Computed values

Crystal; Symmetry; Method; Remark; Mean electron effective mass [m_e]
sodium lithium strontium sulfide NaLi3Sr2S4; Cm; r2SCAN; doubtful; 0.67
K4NiP2S8; P-1; PBEsol; doubtful; 2.22
cesium calcium sulfide Cs2CaS2; Ibam; PBEsol; -; 0.34
cesium silver silicide CsAgSi2; P4_2/mmc; r2SCAN+D3(BJ); -; 0.25
Al4PAsSb2; P-4m2; SCAN+rVV10; -; 0.21
AgBrF3Na3; Pm-3m; PBEsol; -; 0.45
BaTiN2; I-42d; PBEsol; -; 1.43
As2Ca2SSr2; I4/mmm; LDA (VWN); -; 0.10
AgOSeY; R-3m; r2SCAN; -; 0.35
RbInO2; R-3m; PBEsol; -; 0.28
AsK4Na2P; P-6m2; HISS; -; 0.18
zinc molybdenum oxide (ZnMoO4); P2_1/c; r2SCAN+D3(BJ); -; 2.77
HgZn3SeS3; Pmm2; PBEsol; -; 0.11
yttrium indium copper oxide YIn2Cu3O6; C2/m; SOGGA; -; 0.61
SrCaMgAsSb; Cmc21; PBEsol; -; 0.28
Cd4S2Se3Zn; Imm2; PBEsol; -; 0.08